According to TASK, interstitial oxygen close to the interface between HfO2 and GaN(0001) (5.4 Å into the GaN from interface 2, the N face, (000-1), of GaN against HfO2, bonded to 4 Ga at charge +2, bonded to 2 Ga + 1 N at charge 0) (remark: one site in one model; shallow levels aren't counted; includes a wider rearrangement of the stack; the defect moves or rebonds away from this site) has an equilibrium charge state with E_F = E_VBM of GaN of 2 e and a stable charge state for the Fermi level at the GaN conduction band minimum of 0.00 e.
At the TASK level, a Ga vacancy near the SiO2/GaN interface, polar faces (depth 5.9 Å in GaN, interface 1 = Ga-polar (0001) GaN meeting SiO2, 4 N nearest neighbours) (remark: one site in one model; shallow levels aren't counted; the defect moves or rebonds away from this site) shows an equilibrium charge state with E_F = E_VBM of GaN of 3 e and a stable charge state for the Fermi level at the GaN conduction band minimum of -3 e.
At the DFT-HSE06 level, Ga replacing Si near the interface of Si3N4 on the polar GaN surfaces (depth 1.7 Å in a-Si3N4 from interface 1 with the Ga face (0001) of GaN, site with 4 N neighbours) (remark: one site in one model; shallow levels aren't counted) shows an equilibrium charge state with E_F = E_VBM of GaN of 1 e and a stable charge state for the Fermi level at the GaN conduction band minimum of -1 e.
According to HISS, N vacancy close to the GaN(0001)/Al2SiO5 interface (1.5 Å from the Al2SiO5/Ga-face GaN(0001) interface (interface 1), on the GaN side) (remark: one site in one model; shallow levels aren't counted; the defect moves or rebonds away from this site; includes a wider rearrangement of the stack) has an equilibrium charge state with E_F = E_VBM of GaN of 3 e and a stable charge state for the Fermi level at the GaN conduction band minimum of -1 e.